Within optB88-vdW//r2SCAN+rVV10, HfI4 adsorbed on a full inhibitor layer of ethanol (bound by EtOH → C2H5O* + ½ H2; 6.7 per nm²) on clean (110) facet of W (1.48 nm² cell) (remark: not checked against measurements) is found to have a molecular adsorption energy (negative if bound) of -0.75 eV.

Within r2SCAN+rVV10//rev-vdW-DF2, the reaction Ru(C2H5)Cp(CO)2* + O* → Ru(C2H5)(CO)2* + cyclo[CH(O)CHCHCHCH]* on Ru(0001) (remark: this method puts whole depositions too far uphill) is found to have a reaction energy (each species adsorbed separately) of 0.29 eV.